formula	case	theory	remark	result
the gas-phase reaction ReCl → Re + Cl	-	ωB97M-V//PBE0-D3(BJ)	a ground state's spin is unsure	bond dissociation enthalpy (BDE) at 298 K 302.7 kJ mol⁻¹; ΔrG (298 K, 1 bar) 276 kJ mol⁻¹; ΔrG (500 K, 1 bar) 257 kJ mol⁻¹; ΔrG (700 K, 1 bar) 238 kJ mol⁻¹
a 6-layer stack of H-MoTe2 in AbA BcB AbA BcB AbA BcB stacking	sites lettered from the bottom, anions in capitals	rev-vdW-DF2 with spin-orbit coupling	not checked against measurements	average electrostatic potential at the atoms of layer 2 relative to those of layer 1 (layers numbered from the bottom) -45.2 mV; average electrostatic potential at the atoms of layer 3 relative to those of layer 2 (layers numbered from the bottom) 51.8 mV; average electrostatic potential at the atoms of layer 4 relative to those of layer 3 (layers numbered from the bottom) -51.8 mV; average electrostatic potential at the atoms of layer 5 relative to those of layer 4 (layers numbered from the bottom) 51.9 mV; average electrostatic potential at the atoms of layer 6 relative to those of layer 5 (layers numbered from the bottom) -62.3 mV
(Ba, Ta) co-doped rutile TiO2 with 1 Ba and 2 Ta on Ti sites in 16 formula units	stress-free P1 cell, most stable atomic arrangement found, axes from the ideal rutile unit cell (a ≤ b)	DFT-PBEsol	the same calculation in PBEsol on the r2SCAN+rVV10 structure missed its lab check; the rutile cell is partly reconstructed; the rutile cell can't hold a distortion that may lower it	a-axis high-frequency permittivity ε∞ 6.40; optical dielectric constant along the b axis 6.44; optical-frequency dielectric constant for E ∥ c 7.43
amorphous Ta2O5 with 4.7 OH per nm², carrying the product of O-H* + Ru(dmbd)(CO)3 → O-Ru(CO)3(dmbd·H)*	reaction Ru(CO)3(dmbd·H)* + H2 → RuH(CO)3(dmbd·H)* + H* (with that H on an atom that held the fragment), 1.27 nm² cell	rev-vdW-DF2//r2SCAN+rVV10	not checked against measurements; one patch of a glass that a learned potential made; the precursor's own reaction is doubtful; the saddle may be that of another motion; the slab has a lower form	Ea from the adsorbed state 1.08 eV; ETS relative to the separated reactants 0.97 eV
antipolar orthorhombic (Pbca) Hf0.5Zr0.5O2 with Dy on 18.8% of the cation sites and compensating vacancies on 4.69% of the O sites	stress-free, one quasi-random Hf13Zr13Dy6O61 cell	r2SCAN+rVV10	the antipolar phase is strongly distorted; a more distorted form of the stress-free antipolar phase is lower	Q_Bader(Dy), mean 2.20 e; Q_Bader(Hf), mean 2.72 e; Q_Bader(Zr), mean 2.69 e; Q_Bader(O), mean -1.37 e
gaseous IrCp(C2H4)(CO)	name: carbonyl(cyclopentadienyl)(ethylene)iridium	ωB97M-V//ωB97X-D3(BJ)	-	E(cation, optimized) − E(cation, neutral geometry) -0.43 eV
fourth transition state in the aqueous cleavage of the Si-Ge bond of Si(GeH3)2(OH)-GeH3 (a cluster model of SiGe) by HF2⁻	3 further explicit waters, etchant at 1 mol/L, associative path; at this point: H transfer	ωB97M-V/SMD//B3LYP-D4	-	IAO net charge q(Si) of the central atom 1.19 e; q_IAO(leaving Ge) -0.21 e
gaseous CHFBr2	name: dibromofluoromethane	r2SCAN-D4//ωB97X-D3(BJ)	not checked against measurements	adiabatic ionisation energy to the rearranged cation 10.09 eV; EA_ad (anion is a loosely bound fragment complex) 1.21 eV; negative-ion vertical detachment energy (ion made up of loosely held fragments) 3.52 eV